According to r2SCAN+rVV10, a free-standing (100) film of 8 cation layers cut from tetragonal (P42/nmc) Hf0.5Zr0.5O2 (indexed on a 3.6 × 3.6 × 5.2 Å cell, Hf and Zr in alternate planes, with 1 × (O replaced by NH) on each face per 37 Å² cell) (remark: not checked against measurements; it may have no barrier to the lower form; only metastable) has an average net cation charge from Bader analysis in cation layer 1 from the surface, mean of both surfaces of 2.56 e, an average net cation charge from Bader analysis in cation layer 2 from the surface, mean of both surfaces of 2.61 e, an average net cation charge from Bader analysis in cation layer 3 from the surface, mean of both surfaces of 2.67 e and an average net cation charge from Bader analysis in cation layer 4 from the surface, mean of both surfaces of 2.68 e. According to r2SCAN+rVV10, a substrate-free TiO2 film (tetragonal rutile, P42/mnm) with (110) orientation and 4 layers of cations (2×1 surface cell, 38 Å², top and bottom faces each with 1 substitutions of 2 Cl for one O) (remark: not checked against measurements) has an average net cation charge from Bader analysis in cation layer 1 from the surface, mean of both surfaces of 2.30 e and an average net cation charge from Bader analysis in cation layer 2 from the surface, mean of both surfaces of 2.35 e.